one additional S atom incorporated in an amorphous Ta36Si14N50 matrix, mean over cells by r²SCAN (remark: not checked against measurements; a most stable site has a host atom moved to another place, and a lower one may have been missed; a cell of the glass isn't fully settled; a learned potential made the glass) => zero-point correction to the solution energy at the most stable site (from triplet S2 gas) 0.04 eV
one additional N atom incorporated in an amorphous Ti35Si22N43 matrix, mean over cells by r²SCAN (remark: not checked against measurements; a most stable site has a host atom moved to another place, and a lower one may have been missed; a learned potential made the glass) => ΔE_ZPE for the solution energy at the most stable site from N2(g) 0.04 eV